[N12] TaNb3BC3 in Cm (remark: doubtful: the cell and its end members may not have kept one structure): energy relative to the composition-weighted average of TaNb3B4 and TaNb3C4 in their Cm forms = 461.4 meV per atom